Simulation summary

We ran r²SCAN on Rh (rhodium metal) [Fm-3m, No. 225] (pulled along [111] under a steady isostatic pressure of 8 GPa, otherwise free to deform, stress and strain zeroed after pressurization) (remark: run without spin, though a magnetic state lies lower at the highest stress) and found that its separation of the neighboring rhodium atoms pulled apart most under tensile loading to 0% strain is 2.663 Å, its separation of the neighboring rhodium atoms pulled apart most under tensile loading to 1% strain is 2.679 Å, its separation of the neighboring rhodium atoms pulled apart most under tensile loading to 2.5% strain is 2.704 Å, its separation of the neighboring rhodium atoms pulled apart most under tensile loading to 5% strain is 2.745 Å and its separation of the neighboring rhodium atoms pulled apart most under tensile loading to 7.5% strain is 2.787 Å.